PBEsol gives tetragonal Ir₂KO₁₂Sr₃Ta₂ (P4₂/n) a magnetic moment of 0.00 μB per atom.